| Crystal | Case | Functional | Remark | E(+4/+3) − EV in bixbyite In₂O₃ [eV] |
|---|---|---|---|---|
| N on O's site with added H near the interface of amorphous Al2O3 on bixbyite In2O3(001) | 2.5 Å into the bixbyite In2O3 from interface 1 | HSE | one site in one model; one charge is only metastable; the passivant doesn't stay bonded at the defect; includes a wider rearrangement of the stack; an unsure charge correction; its depth differs with its charge; this method missed its lab check | 2.86 |